Relaxed structures from a DFT study of atomic H adsorbed on Si-terminated NbSi2(10-12) precovered with 5.2 I per nm²

They can include metastable forms and reference structures, such as a clean host or a free molecule. Learned potentials proposed many of the starting structures, and made any amorphous part.

A slab (HI8Nb27Si60), relaxed in rev-vdW-DF2 with the first 45 atoms held:
96
Lattice="14.3393 0 0 -4.658 10.7008 0 0 0 22.5" pbc="T T F"
Si 10.837 1.617 6
Si 6.56 2.243 6.037
Si -0.275 5.184 6
Si 9.787 5.81 6.037
Si 2.952 8.751 6
Si -1.325 9.377 6.037
Si 13.782 0.504 6.487
Si 2.67 4.071 6.487
Si 5.897 7.638 6.487
Nb 8.364 0.541 6.881
Si 4.105 1.081 6.863
Nb 11.592 4.108 6.881
Si 7.332 4.648 6.863
Nb 0.479 7.674 6.881
Si 10.559 8.215 6.863
Nb 0.284 2.986 7.313
Nb 3.511 6.553 7.313
Nb 6.738 10.12 7.313
Nb 1.702 0.082 7.744
Nb 4.929 3.648 7.744
Nb 8.156 7.215 7.744
Si 9.119 3.031 7.763
Si -1.993 6.598 7.763
Si 1.234 10.165 7.763
Si 12.238 1.901 8.138
Si 1.126 5.468 8.138
Si 4.353 9.035 8.138
Si 6.803 2.023 8.588
Si 2.526 2.649 8.626
Si 10.03 5.59 8.588
Si 5.753 6.216 8.626
Si -1.082 9.157 8.588
Si 8.981 9.783 8.626
Si 9.748 0.911 9.076
Si -1.364 4.478 9.076
Si 1.863 8.045 9.076
Nb 4.331 0.947 9.47
Si 0.071 1.487 9.451
Nb 7.558 4.514 9.47
Si 3.298 5.054 9.451
Nb 10.785 8.081 9.47
Si 6.525 8.621 9.451
Nb 10.589 3.393 9.901
Nb -0.523 6.96 9.901
Nb 2.704 10.526 9.901
Nb 12.005 0.487 10.28
Si 5.086 3.426 10.334
Nb 0.896 4.075 10.297
Si 8.327 6.999 10.319
Nb 4.127 7.626 10.29
Si -2.781 10.569 10.322
Si 8.218 2.3 10.703
Si 11.451 5.862 10.707
Si 0.335 9.435 10.704
Si 12.831 3.053 11.13
Si 2.701 2.421 11.235
Si 5.931 5.973 11.212
Si 1.739 6.67 11.182
Si 9.16 9.544 11.225
Si 4.949 10.208 11.151
Si 8.965 4.879 11.741
Si -2.139 8.452 11.733
Si 5.733 1.319 11.754
Nb 0.278 1.379 11.998
Nb 3.507 4.975 11.998
Nb 6.764 8.538 11.978
Si 10.478 1.859 12.159
Si -0.647 5.412 12.161
Si 2.568 8.969 12.206
Nb 3.354 0.215 12.433
Nb 6.582 3.778 12.438
Nb 9.805 7.345 12.434
Nb 8.008 0.821 12.84
Nb 0.097 7.945 12.836
Si 12.237 0.28 12.908
Si 1.131 3.756 12.904
Nb 11.223 4.39 12.868
Si 4.495 7.675 12.875
Si 4.213 2.778 13.126
Si 7.445 6.33 13.103
Si -3.651 9.885 13.101
Si 12.974 2.662 13.529
Si 8.911 3.109 13.513
H 4.086 6.267 13.516
Si -2.213 6.703 13.502
Si 1.023 10.247 13.51
Si 1.581 5.943 13.727
Si 5.335 10.027 13.756
I 3.145 1.498 15.125
I 6.422 5.094 15.126
I 9.592 8.666 15.107
I 6.926 0.451 15.554
I 10.137 4.036 15.595
I -0.997 7.657 15.559
I 2.359 5.618 16.142
I 5.782 9.4 16.192

A slab (HI8Nb27Si60), relaxed in rev-vdW-DF2 with the first 45 atoms held:
96
Lattice="14.3393 0 0 -4.658 10.7008 0 0 0 22.5" pbc="T T F"
Si 10.837 1.617 6
Si 6.56 2.243 6.037
Si -0.275 5.184 6
Si 9.787 5.81 6.037
Si 2.952 8.751 6
Si -1.325 9.377 6.037
Si 13.782 0.504 6.487
Si 2.67 4.071 6.487
Si 5.897 7.638 6.487
Nb 8.364 0.541 6.881
Si 4.105 1.081 6.863
Nb 11.592 4.108 6.881
Si 7.332 4.648 6.863
Nb 0.479 7.674 6.881
Si 10.559 8.215 6.863
Nb 0.284 2.986 7.313
Nb 3.511 6.553 7.313
Nb 6.738 10.12 7.313
Nb 1.702 0.082 7.744
Nb 4.929 3.648 7.744
Nb 8.156 7.215 7.744
Si 9.119 3.031 7.763
Si -1.993 6.598 7.763
Si 1.234 10.165 7.763
Si 12.238 1.901 8.138
Si 1.126 5.468 8.138
Si 4.353 9.035 8.138
Si 6.803 2.023 8.588
Si 2.526 2.649 8.626
Si 10.03 5.59 8.588
Si 5.753 6.216 8.626
Si -1.082 9.157 8.588
Si 8.981 9.783 8.626
Si 9.748 0.911 9.076
Si -1.364 4.478 9.076
Si 1.863 8.045 9.076
Nb 4.331 0.947 9.47
Si 0.071 1.487 9.451
Nb 7.558 4.514 9.47
Si 3.298 5.054 9.451
Nb 10.785 8.081 9.47
Si 6.525 8.621 9.451
Nb 10.589 3.393 9.901
Nb -0.523 6.96 9.901
Nb 2.704 10.526 9.901
Nb 12.012 0.501 10.284
Si 5.095 3.432 10.326
Nb 0.901 4.071 10.289
Si 8.319 6.999 10.33
Nb 4.124 7.634 10.286
Si -2.792 10.566 10.326
Si 8.224 2.296 10.705
Si 11.449 5.863 10.706
Si 0.339 9.432 10.701
Si 12.837 3.068 11.148
Si 4.952 10.201 11.148
Si 2.685 2.412 11.242
Si 5.915 5.98 11.241
Si 1.731 6.64 11.154
Si 9.139 9.544 11.246
Si 5.734 1.307 11.752
Si 8.96 4.877 11.754
Si -2.157 8.445 11.757
Nb 0.275 1.386 11.996
Nb 3.506 4.95 11.984
Nb 6.726 8.517 11.998
Si 10.474 1.855 12.179
Si -0.639 5.419 12.169
Si 2.588 8.986 12.178
Nb 3.352 0.207 12.437
Nb 6.578 3.772 12.437
Nb 9.804 7.338 12.447
Nb 8.006 0.81 12.841
Nb 11.233 4.38 12.841
Nb 0.121 7.943 12.829
Si 12.274 0.36 12.907
Si 1.167 3.946 12.914
Si 4.374 7.48 12.912
Si 4.217 2.754 13.104
Si 7.434 6.321 13.119
Si -3.665 9.893 13.111
Si 8.908 3.113 13.516
Si -2.185 6.675 13.518
Si 1.028 10.239 13.516
Si -1.092 2.909 13.735
Si 2.132 6.455 13.748
Si 5.357 10.035 13.734
I 3.179 1.514 15.119
I 6.35 5.077 15.126
I 9.671 8.643 15.128
H 2.346 6.096 15.204
I 6.946 0.434 15.562
I 10.155 4.027 15.558
I -0.868 7.503 15.58
I -0.658 2.284 16.171
I 5.808 9.397 16.164

A slab (HI8Nb27Si60), relaxed in rev-vdW-DF2 with the first 45 atoms held:
96
Lattice="14.3393 0 0 -4.658 10.7008 0 0 0 22.5" pbc="T T F"
Si 10.837 1.617 6
Si 6.56 2.243 6.037
Si -0.275 5.184 6
Si 9.787 5.81 6.037
Si 2.952 8.751 6
Si -1.325 9.377 6.037
Si 13.782 0.504 6.487
Si 2.67 4.071 6.487
Si 5.897 7.638 6.487
Nb 8.364 0.541 6.881
Si 4.105 1.081 6.863
Nb 11.592 4.108 6.881
Si 7.332 4.648 6.863
Nb 0.479 7.674 6.881
Si 10.559 8.215 6.863
Nb 0.284 2.986 7.313
Nb 3.511 6.553 7.313
Nb 6.738 10.12 7.313
Nb 1.702 0.082 7.744
Nb 4.929 3.648 7.744
Nb 8.156 7.215 7.744
Si 9.119 3.031 7.763
Si -1.993 6.598 7.763
Si 1.234 10.165 7.763
Si 12.238 1.901 8.138
Si 1.126 5.468 8.138
Si 4.353 9.035 8.138
Si 6.803 2.023 8.588
Si 2.526 2.649 8.626
Si 10.03 5.59 8.588
Si 5.753 6.216 8.626
Si -1.082 9.157 8.588
Si 8.981 9.783 8.626
Si 9.748 0.911 9.076
Si -1.364 4.478 9.076
Si 1.863 8.045 9.076
Nb 4.331 0.947 9.47
Si 0.071 1.487 9.451
Nb 7.558 4.514 9.47
Si 3.298 5.054 9.451
Nb 10.785 8.081 9.47
Si 6.525 8.621 9.451
Nb 10.589 3.393 9.901
Nb -0.523 6.96 9.901
Nb 2.704 10.526 9.901
Nb 12.006 0.493 10.283
Si 5.092 3.433 10.325
Nb 0.9 4.077 10.297
Si 8.322 6.999 10.32
Nb 4.127 7.633 10.279
Si -2.787 10.57 10.32
Si 8.221 2.298 10.709
Si 11.453 5.862 10.71
Si 0.34 9.423 10.71
Si 12.831 3.057 11.133
Si 4.953 10.196 11.145
Si 2.695 2.412 11.23
Si 5.913 5.98 11.241
Si 1.732 6.657 11.175
Si 9.142 9.544 11.233
Si 5.74 1.323 11.738
Si 8.956 4.882 11.745
Si -2.156 8.454 11.737
Nb 0.278 1.38 11.998
Nb 3.502 4.964 11.995
Nb 6.738 8.525 11.982
Si 2.604 9 12.115
Si 10.478 1.861 12.171
Si -0.624 5.419 12.195
Nb 3.352 0.206 12.43
Nb 6.575 3.776 12.439
Nb 9.801 7.348 12.432
Nb 8.004 0.801 12.841
Si 12.215 0.273 12.917
Si 1.117 3.804 12.897
Nb 11.218 4.395 12.866
Si 4.391 7.455 12.897
Nb 0.132 7.958 12.883
Si 4.211 2.761 13.115
Si 7.433 6.329 13.114
Si -3.662 9.887 13.105
Si 12.978 2.668 13.535
Si 8.903 3.107 13.511
Si -2.223 6.705 13.5
Si 1.026 10.275 13.495
Si 1.857 6.053 13.713
Si 5.25 9.887 13.729
H 1.555 7.665 14.102
I 3.132 1.496 15.118
I 6.367 5.095 15.118
I 9.557 8.674 15.103
I 6.917 0.468 15.562
I 10.112 4.05 15.588
I -1.065 7.701 15.563
I 2.288 5.576 16.168
I 5.7 9.288 16.175

A slab (HI8Nb27Si60), relaxed in rev-vdW-DF2 with the first 45 atoms held:
96
Lattice="14.3393 0 0 -4.658 10.7008 0 0 0 22.5" pbc="T T F"
Si 10.837 1.617 6
Si 6.56 2.243 6.037
Si -0.275 5.184 6
Si 9.787 5.81 6.037
Si 2.952 8.751 6
Si -1.325 9.377 6.037
Si 13.782 0.504 6.487
Si 2.67 4.071 6.487
Si 5.897 7.638 6.487
Nb 8.364 0.541 6.881
Si 4.105 1.081 6.863
Nb 11.592 4.108 6.881
Si 7.332 4.648 6.863
Nb 0.479 7.674 6.881
Si 10.559 8.215 6.863
Nb 0.284 2.986 7.313
Nb 3.511 6.553 7.313
Nb 6.738 10.12 7.313
Nb 1.702 0.082 7.744
Nb 4.929 3.648 7.744
Nb 8.156 7.215 7.744
Si 9.119 3.031 7.763
Si -1.993 6.598 7.763
Si 1.234 10.165 7.763
Si 12.238 1.901 8.138
Si 1.126 5.468 8.138
Si 4.353 9.035 8.138
Si 6.803 2.023 8.588
Si 2.526 2.649 8.626
Si 10.03 5.59 8.588
Si 5.753 6.216 8.626
Si -1.082 9.157 8.588
Si 8.981 9.783 8.626
Si 9.748 0.911 9.076
Si -1.364 4.478 9.076
Si 1.863 8.045 9.076
Nb 4.331 0.947 9.47
Si 0.071 1.487 9.451
Nb 7.558 4.514 9.47
Si 3.298 5.054 9.451
Nb 10.785 8.081 9.47
Si 6.525 8.621 9.451
Nb 10.589 3.393 9.901
Nb -0.523 6.96 9.901
Nb 2.704 10.526 9.901
Nb 12.008 0.484 10.286
Si 5.099 3.434 10.325
Nb 0.9 4.067 10.282
Si 8.318 6.996 10.329
Nb 4.122 7.641 10.296
Si -2.783 10.565 10.318
Si 8.217 2.3 10.707
Si 11.451 5.862 10.704
Si 0.336 9.435 10.704
Si 12.825 3.048 11.127
Si 1.726 6.631 11.142
Si 2.706 2.408 11.22
Si 5.926 5.989 11.239
Si 9.159 9.541 11.209
Si 4.963 10.235 11.18
Si 5.736 1.32 11.742
Si 8.948 4.886 11.746
Si -2.135 8.443 11.737
Nb 0.311 1.398 11.989
Nb 3.499 4.952 11.988
Nb 6.735 8.544 11.999
Si 10.465 1.839 12.219
Si -0.626 5.43 12.168
Si 2.571 8.976 12.157
Nb 3.349 0.207 12.433
Nb 6.572 3.783 12.442
Nb 9.811 7.345 12.434
Nb 7.978 0.809 12.838
Nb 0.13 7.943 12.841
Si 12.378 0.509 12.879
Si 1.193 3.921 12.894
Nb 11.213 4.409 12.863
Si 4.334 7.336 12.906
Si 4.205 2.757 13.115
Si 7.445 6.352 13.124
Si -3.655 9.881 13.092
Si -1.092 2.992 13.537
Si 8.903 3.104 13.513
Si -2.194 6.701 13.512
H 7.316 9.799 13.524
Si 1.01 10.258 13.5
Si 1.986 6.307 13.735
Si 4.817 9.532 13.726
I 3.089 1.51 15.115
I 6.38 5.093 15.111
I 9.664 8.65 15.133
I 6.87 0.513 15.558
I 10.129 4.032 15.582
I -0.941 7.614 15.564
I 5.599 9.198 16.138
I 2.48 5.712 16.171

A slab (I8Nb27Si60), relaxed in rev-vdW-DF2 with the first 45 atoms held:
95
Lattice="14.3393 0 0 -4.658 10.7008 0 0 0 22.5" pbc="T T F"
Si 10.837 1.617 6
Si 6.56 2.243 6.037
Si -0.275 5.184 6
Si 9.787 5.81 6.037
Si 2.952 8.751 6
Si -1.325 9.377 6.037
Si 13.782 0.504 6.487
Si 2.67 4.071 6.487
Si 5.897 7.638 6.487
Nb 8.364 0.541 6.881
Si 4.105 1.081 6.863
Nb 11.592 4.108 6.881
Si 7.332 4.648 6.863
Nb 0.479 7.674 6.881
Si 10.559 8.215 6.863
Nb 0.284 2.986 7.313
Nb 3.511 6.553 7.313
Nb 6.738 10.12 7.313
Nb 1.702 0.082 7.744
Nb 4.929 3.648 7.744
Nb 8.156 7.215 7.744
Si 9.119 3.031 7.763
Si -1.993 6.598 7.763
Si 1.234 10.165 7.763
Si 12.238 1.901 8.138
Si 1.126 5.468 8.138
Si 4.353 9.035 8.138
Si 6.803 2.023 8.588
Si 2.526 2.649 8.626
Si 10.03 5.59 8.588
Si 5.753 6.216 8.626
Si -1.082 9.157 8.588
Si 8.981 9.783 8.626
Si 9.748 0.911 9.076
Si -1.364 4.478 9.076
Si 1.863 8.045 9.076
Nb 4.331 0.947 9.47
Si 0.071 1.487 9.451
Nb 7.558 4.514 9.47
Si 3.298 5.054 9.451
Nb 10.785 8.081 9.47
Si 6.525 8.621 9.451
Nb 10.589 3.393 9.901
Nb -0.523 6.96 9.901
Nb 2.704 10.526 9.901
Nb 12.012 0.502 10.287
Si 5.098 3.433 10.322
Nb 0.896 4.061 10.281
Si 8.32 7 10.326
Nb 4.13 7.639 10.286
Si -2.789 10.568 10.323
Si 8.224 2.299 10.703
Si 11.448 5.863 10.706
Si 0.339 9.426 10.707
Si 12.837 3.068 11.146
Si 1.718 6.613 11.121
Si 4.955 10.206 11.148
Si 2.687 2.412 11.24
Si 5.913 5.976 11.237
Si 9.142 9.544 11.24
Si 5.739 1.309 11.744
Si 8.962 4.876 11.749
Si -2.16 8.445 11.744
Nb 0.277 1.388 11.993
Nb 3.506 4.947 11.999
Nb 6.73 8.522 11.993
Si 10.472 1.858 12.175
Si -0.631 5.428 12.181
Si 2.604 8.998 12.183
Nb 3.351 0.208 12.438
Nb 6.579 3.772 12.435
Nb 9.801 7.34 12.442
Nb 8.007 0.817 12.839
Nb 11.231 4.378 12.84
Si 12.274 0.366 12.909
Si 1.14 3.89 12.911
Si 4.415 7.513 12.907
Nb 0.101 7.964 12.866
Si 4.23 2.747 13.101
Si 7.436 6.319 13.112
Si -3.669 9.894 13.111
Si 8.909 3.118 13.514
Si 2.076 6.474 13.523
Si -2.207 6.671 13.516
Si 1.029 10.263 13.516
Si -1.132 2.866 13.736
Si 5.375 10.058 13.737
I 3.171 1.518 15.119
I 6.352 5.074 15.126
I 9.615 8.656 15.112
I 6.944 0.47 15.562
I 10.15 4.031 15.559
I -0.978 7.592 15.589
I -0.678 2.257 16.175
I 5.794 9.412 16.171
